r2SCAN ΔSCF run on non-crystalline In–Ga–Zn oxide with [In]:[Ga]:[Zn] = 1:2:1, Ga atom (neighbours O at 1.84, 1.85 and 1.86 Å; H at 1.62 Å; nearest metal Zn at 3.00 Å; 1.62 Å from the defect) at an O vacancy holding two H (charge +2; as one H on metal and a hydroxyl; the missing O was bonded to 2 Ga and 1 Zn; nearest metals Ga at 1.7 Å, Zn at 2.1 Å, Ga at 2.9 Å, Ga at 3.1 Å and Zn at 3.3 Å) (remark: not checked against measurements; a learned potential made the glass; includes a lasting rearrangement of the glass; without the cell's charged background, about 0.2 eV higher per unit of positive charge) finished: ΔEB(Ga 2p) with respect to the pristine-film Ga average = 0.04 eV
LAK ΔSCF on r2SCAN geometries run on a-GaZnO (Ga:Zn = 1:1), Ga atom (with a share of the trapped electrons; neighbours O at 1.81, 1.86 and 1.88 Å; nearest metal Zn at 2.60 Å; 1.24 Å from the defect) at an O vacancy (charge 0; the missing O was bonded to 2 Ga and 1 Zn; nearest metals Ga at 1.2 Å, Ga at 1.6 Å, Zn at 2.1 Å, Zn at 2.8 Å and Ga at 3.2 Å) (remark: not checked against measurements; a learned potential made the glass) finished: ΔEB(Ga 2p) with respect to the pristine-film Ga average = -0.37 eV
r2SCAN ΔSCF run on a-GaZnO (Ga:Zn = 5:1), Ga atom (neighbours O at 1.88, 1.95, 2.03 and 2.11 Å; H at 1.55 Å; nearest metal Ga at 3.03 Å; 1.55 Å from the defect) at interstitial H (charge -1; as H on metal; nearest metals Ga at 1.6 Å, Ga at 2.7 Å, Ga at 3.2 Å, Ga at 3.2 Å and Zn at 3.4 Å) (remark: not checked against measurements; a learned potential made the glass; usually not the lowest form at this charge; includes a lasting rearrangement of the glass; without the cell's charged background, about 0.2 eV higher per unit of positive charge) finished: ΔEB(Ga 2p) with respect to the pristine-film Ga average = -0.61 eV
HSE06 ΔSCF on r2SCAN geometries run on amorphous Ga2O3, Ga atom (neighbours O at 1.84, 1.84, 1.89, 2.00 and 2.11 Å; nearest metal Ga at 2.96 Å), defect-free, quenched sample 7 (remark: not checked against measurements; a learned potential made the glass) finished: ΔEB(Ga 2p) with respect to the pristine-film Ga average = 0.07 eV